Simulation summary

1. CsCl-type MgAu, (110) surface, d_slab = 9.2 Å: GGA-PBEsol mean distance to the nearest neighbour 2.799 Å, distance between the film's outermost nuclei 7.105 Å, shortest distance between two atoms 2.768 Å
2. ScAlO3 (scandium aluminate) in R3m, no. 160, (11-20) surface, d_slab = 11.2 Å: GGA-PBEsol mean distance to the nearest neighbour 1.873 Å, distance between the film's outermost nuclei 10.84 Å, shortest distance between two atoms 1.719 Å
3. Pb2STe in R-3m, (11-20) surface, 6.5 Å film: GGA-PBEsol mean distance to the nearest neighbour 2.936 Å, distance between the film's outermost nuclei 4.601 Å, shortest distance between two atoms 2.858 Å
4. TiNbSi4 in F222, no. 22, (110) surface, d_slab = 6.3 Å: GGA-PBE mean distance to the nearest neighbour 2.459 Å, distance between the film's outermost nuclei 5.652 Å, shortest distance between two atoms 2.391 Å
5. rutile germanium dioxide in P4_2/mnm, no. 136, (100) surface, d_slab = 6.6 Å: GGA-PBEsol mean distance to the nearest neighbour 1.848 Å, distance between the film's outermost nuclei 6.359 Å, shortest distance between two atoms 1.823 Å
6. InGaBi2 in P3m1, no. 156, (11-20) surface, d_slab = 4.7 Å: GGA-PBE mean distance to the nearest neighbour 2.790 Å, distance between the film's outermost nuclei 3.178 Å, shortest distance between two atoms 2.747 Å
7. YLuO3 in P3m1, no. 156, (11-20) surface, d_slab = 7.3 Å: r²SCAN mean distance to the nearest neighbour 2.146 Å, distance between the film's outermost nuclei 5.771 Å, shortest distance between two atoms 2.078 Å
8. delta′-dititanium nitride, (001) surface, d_slab = 8.8 Å: GGA-PBEsol mean distance to the nearest neighbour 2.045 Å, distance between the film's outermost nuclei 6.835 Å, shortest distance between two atoms 2.018 Å